Compound; Space group; Method; Density of states within about 0.4 eV of the Fermi energy [states/eV per atom]; Spin polarization near the Fermi level [%]; Maximum site-projected spin moment [Bohr magnetons]
VTiZrSe6; Cm; LDA; 0.580; 27.91; 0.683